Calculated properties

When P on the Si site adjacent to a F interstitial defect in alpha-quartz SiO₂ (charge +1, spin 1/2, about C1 symmetry, nucleus: O with 2 Si at 1.68 to 1.88 Å, with the most spin) is calculated with r2SCAN on HSE06 geometries (remark: HSE06, which gave the structure, may spread the hole too far), the quadrupole coupling eQVzz/h of ¹⁷O is -10.0 MHz and the net spin on the atom (in its Voronoi cell) is 0.669 electrons.